First-principles data

Compound & Space group & Case & Method & Remark & Initial-state Si 2p core-level shift (CLS, binding-energy scale) from pristine bulk for one atom in the shell 3.4 Å from the defect center, higher in value of the shell's 2 site classes [eV] \\
\hline
4H-CSi & P6$_3$mc & titanium–fluorine defect pair (Ti$_{\mathrm{Si}}$–F$_{\mathrm{C}}$), 4H, q = -1, sites: C (4 Si at 1.89 Å) and Si (4 C at 1.89–1.90 Å) & DFT (r2SCAN) & such values missed their lab check; the frozen core may make Si's shifts 10 to 20% too large & -0.41 \\